| Compound | Symmetry | System | Functional | Result | experimental value |
|---|---|---|---|---|---|
| cubic boron monophosphide | - | - | MGGAC | E$_{onset}$ (α = 10 μm⁻¹) 4.289 eV; reflectivity at 589 nm 24.06 %; RI at 589 nm 2.926; extinction coefficient at 589 nm 0.000; RI at 193 nm 5.271; extinction coefficient at 193 nm 1.924 | refractive index 3.34 (at 458 nm, 298 K, Brewster angle) |
| Rb2CuAuC4 | P4/mmm | 1 + 1 superlattice | r2SCAN | E$_{onset}$ (α = 10 μm⁻¹) 2.338 eV; RI at 193 nm 1.474; extinction coefficient at 193 nm 0.454 | - |